Q: What does DFT (r2SCAN) give for PrIrGe [Pnma]?
A: The praseodymium 5d density of states at the Fermi energy per eV per praseodymium atom is 0.39, the iridium 5d density of states at the Fermi energy per eV per iridium atom is 0.38, the germanium 4s density of states at the Fermi energy per eV per germanium atom is 0.026 and the germanium 4p density of states at the Fermi energy per eV per germanium atom is 0.23.

Q: What does DFT (r2SCAN) give for CeFeSiN [P4/nmm, No. 129]?
A: The Re ε$_r$ at 633 nm wavelength is 5.4 and the imaginary part of the relative permittivity at 633 nm is 16.

Q: What does hybrid DFT (HSE06) give for LiZnFeF$_6$ [P321, No. 150]?
A: The calculated minimum direct band gap is 5.13 eV.

Q: What does r2SCAN shifted to the HSE06 gap give for Sr$_4$Pd$_4$O$_{11}$ [Pm, No. 6]?
A: The calculated E$_{onset}$ − E$_g$ is 0.30 eV, the direct absorption edge (α = 10 μm⁻¹) is 1.31 eV, the direct contribution to the absorption coefficient at 589 nm is 48 per μm and the ideal PCE at 0.5 μm absorber thickness (direct transitions only) is 22.6 %.

Task: estimate the r2SCAN+U result for Li$_4$Fe$_5$Sb$_3$O$_{16}$ [Cm, No. 8].
Answer: mean atoms-in-molecules (AIM) charge on Li 0.90 e, mean atoms-in-molecules (AIM) charge on Fe 1.74 e, mean atoms-in-molecules (AIM) charge on Sb 2.99 e and mean atoms-in-molecules (AIM) charge on O -1.33 e

Q: What does r2SCAN+U give for Rb$_4$CuGe$_2$O$_7$ [P$\bar{1}$, No. 2]?
A: The convex hull distance ΔE$_{hull}$ is 17 meV atom⁻¹ and the mass density is 4.00 g cm⁻³.

Q: What does DFT (r2SCAN) give for weberite-type Ca$_2$Sb$_2$O$_7$?
A: The number of electrons in occupied 5s states per Sb atom is 0.7, the antimony 5s band centre (filled states only, valence band top at zero) is -8.06 eV, the number of electrons in occupied 5p states per Sb atom is 1.1, the antimony 5p band centre (filled states only, valence band top at zero) is -4.66 eV, the number of electrons in occupied 2p states per O atom is 5.2 and the oxygen 2p band centre (filled states only, valence band top at zero) is -2.19 eV.

Task: estimate the hybrid DFT (HSE06) result for C8H11BO4 [P-1].
Answer: calculated minimum direct band gap 4.52 eV and bandgap calculated with spin–orbit coupling (SOC) 4.52 eV

Task: estimate the DFT (r2SCAN) result for NaGaCr$_4$S$_8$ [F$\bar{4}$3m, No. 216].
Answer: average electron effective mass 0.50 m_0

Task: estimate the hybrid DFT (HSE06) result for Bi5CuS8 [C2].
Answer: calculated minimum direct band gap 0.84 eV, bandgap calculated with spin–orbit coupling (SOC) 0.32 eV and calculated smallest same-k valence-to-conduction gap with SOC 0.41 eV

Q: What does r2SCAN+rVV10 give for Rb3Y2ScS6 [C2/m]?
A: The ΔE(VB1–VB2) is 0.00 eV.

Q: What does r2SCAN+rVV10 give for C$_8$H$_{15}$NO$_6$ [P2$_1$, No. 4]?
A: The average electron effective mass is 13.00 m_0.

Task: estimate the r2SCAN+rVV10 result for LiBa$_2$GaSe$_4$ [P2$_1$/m, No. 11].
Answer: calculated bandgap 2.14 eV

Q: What does DFT (r2SCAN) give for Ti10CoSb5 [I422]?
A: The mean atoms-in-molecules (AIM) charge on Ti is 0.99 e, the mean atoms-in-molecules (AIM) charge on Co is -1.44 e and the mean atoms-in-molecules (AIM) charge on Sb is -1.68 e.

Q: What does DFT (r2SCAN) give for PtAu2Zn3 [P4/mmm]?
A: The mass density is 14.3 g cm⁻³.

Task: estimate the r2SCAN+U result for CsU$_2$O$_6$ [Imma, No. 74].
Answer: elastic stiffness C44 53.5 GPa, elastic stiffness C55 45.9 GPa and elastic stiffness C66 37.5 GPa

Q: What does DFT (r2SCAN) give for TiTaCo [Fmmm, No. 69]?
A: The V$_{zz}$ at the Ti nucleus is 3.08 ×10²¹ V/m², the (V$_{xx}$ − V$_{yy}$)/V$_{zz}$ at the Ti site is 0.83, the magnitude of the Ti quadrupole coupling constant is 18.4 MHz, the highest nuclear quadrupole resonance frequency of titanium is 3.65 MHz, the V$_{zz}$ at the Ta nucleus is 19.9 ×10²¹ V/m² and the (V$_{xx}$ − V$_{yy}$)/V$_{zz}$ at the Ta site is 0.26.

Q: What does DFT (r2SCAN) give for Y$_6$SeS$_5$ [C2/m, No. 12]?
A: The L* is 87, the CIELAB a* (+ red, − green) is -3, the colour coordinate b* is 29 and the chroma (C*$_{ab}$) is 30.

Task: estimate the r2SCAN+rVV10 result for ErLa$_{2}$Rb$_{3}$Se$_{6}$ [C2/m].
Answer: average electron effective mass 0.62 m_0

Task: estimate the GW (G0W0 from r2SCAN) result for Sr4CaO5 [I4/m].
Answer: calculated minimum direct band gap 5.86 eV, quasiparticle renormalization factor Z at the VBM 0.76, Z factor at the conduction band edge 0.85, bandgap calculated with spin–orbit coupling (SOC) 5.73 eV and calculated smallest same-k valence-to-conduction gap with SOC 5.83 eV

Q: What does DFT (r2SCAN) give for Ca$_4$AgSn$_3$ [P4/mmm, No. 123]?
A: The interband contribution to ε$_2$ at 0.5 eV is 79, the interband contribution to ε$_2$ at 0.75 eV is 42, the interband contribution to ε$_2$ at 1 eV is 19, the interband contribution to ε$_2$ at 1.25 eV is 12, the interband contribution to ε$_2$ at 1.5 eV is 17 and the interband contribution to ε$_2$ at 2 eV is 14.

Task: estimate the r2SCAN+U result for MgCo$_2$(PO$_4$)$_2$F$_2$ [P$\bar{1}$, No. 2].
Answer: first-neighbor distance r(P–O) 1.50 Å, first-neighbor distance r(Co–O) 1.87 Å and first-neighbor distance r(Mg–F) 1.99 Å

Q: What does DFT (r2SCAN) give for CrNiRuAl [F-43m]?
A: The elastic shear modulus is 99.5 GPa, the elastic modulus is 257 GPa, the transverse contraction ratio is 0.29, the mass density is 7.87 g cm⁻³, the B is 206 GPa and the universal elastic anisotropy index is 1.1.

Task: estimate the DFT (r2SCAN) result for full-Heusler Fe$_2$TaGa.
Answer: iron 3d density of states at the Fermi energy per eV per iron atom 0.63, tantalum 5d density of states at the Fermi energy per eV per tantalum atom 0.13, gallium 4s density of states at the Fermi energy per eV per gallium atom 0.012 and gallium 4p density of states at the Fermi energy per eV per gallium atom 0.11